First-principles data

[MACE-MPA-0+D3(BJ) (machine-learned potential)] Sc3CuO6 [No. 2]: Voigt–Reuss–Hill shear modulus = 72.93 GPa, isotropic Young's modulus in the Voigt–Reuss–Hill (VRH) scheme = 191.8 GPa, maximum phonon frequency at Γ (simulation cell) = 637.6 cm-1, VRH Poisson's ratio = 0.315, aggregate compressional wave velocity VP = 7.785 km/s, speed of sound (shear waves, polycrystal) = 4.045 km/s
[MACE-MPA-0 (machine-learned potential)] Li2B2SeS3 [No. 5]: Voigt–Reuss–Hill shear modulus = 34.50 GPa, isotropic Young's modulus in the Voigt–Reuss–Hill (VRH) scheme = 88.86 GPa, maximum phonon frequency at Γ (simulation cell) = 651.9 cm-1, mixing energy relative to LiBSe2 and LiBS2 in the I-42d structure = 6.852 meV atom⁻¹, VRH Poisson's ratio = 0.288, aggregate compressional wave velocity VP = 6.420 km/s